DFT-r2SCAN gives Ga-on-Hf substitutional defect near the amorphous HfO2/amorphous InGaZnO4 heterointerface (distance to interface 2 = 2.0 Å, in a-HfO2, O coordination number 6) (remark: one site in one model; shallow levels aren't counted) a stable charge across the gap of amorphous InGaZnO4 of -1 e.
DFT-r2SCAN gives Ti-on-Ga substitutional defect near the amorphous Al2O3/amorphous InGaZnO4 heterointerface (distance to interface 2 = 0.5 Å, in a-InGaZnO4, O coordination number 5) (remark: one site in one model; shallow levels aren't counted) a stable charge across the gap of amorphous InGaZnO4 of 1 e.
DFT-r2SCAN predicts that an O vacancy with added H and F near the interface of amorphous SiO2 on amorphous InGaZnO4 (2.2 Å into the amorphous InGaZnO4 from interface 1) (remark: one site in one model; shallow levels aren't counted) has a stable charge across the gap of amorphous InGaZnO4 of 2 e.